Simulation summary

Crystal, Symmetry, Case, Method, Remark, Result
Ga₂AsP region 1.13 µm thick with a doping level of 1 × 10¹⁵ cm⁻³, -, -, diode avalanche simulation with ionisation coefficients from HSE06-matched PBE bands and PBE phonons, -, V_(BR) 48.4 V
trigonal Ti₆N₂H, #162, -, r2SCAN, -, calculated bandgap 0.0 eV
monoclinic Cu₅Ga₃S₇, #8, spin-restricted, r2SCAN, -, volumetric mass density 4.67 g/cm³; cohesive energy Ec 3.81 eV atom⁻¹; N(EF) 0.012 per eV per atom
tetragonal CaSm₂SnC, #123, -, r2SCAN, 4f moments left out, magnetization M 0.0 μB/atom
WS₂ doped to 10^19.6 cm⁻³ with niobium and grown at 600 °C with the anion chemical potential a fraction 0 of the way from the anion-poor to the anion-rich limit, -, -, our DFT code (r2SCAN), -, log10 of the hole concentration in cm⁻³ 19.17; EA − EV 0.110 eV; solute supersaturation Δμ -0.0811 eV
CuI doped to 10^17 cm⁻³ with zinc and grown at 350 °C with the anion chemical potential a fraction 1 of the way from the anion-poor to the anion-rich limit, -, -, VASP (PBEsol with hybrid band edges), -, log10 of the hole concentration in cm⁻³ 19.48; EA − EV 0.150 eV
crednerite CuMnO₂, -, -, r2SCAN+U, -, E_f -1.5 eV atom⁻¹
ScAu, Pm-3m, -, r2SCAN, -, volumetric mass density 10.37 g/cm³; energy relative to the most stable decomposition products -51 meV atom⁻¹; cohesive energy Ec 4.58 eV atom⁻¹; N(EF) 0.59 per eV per atom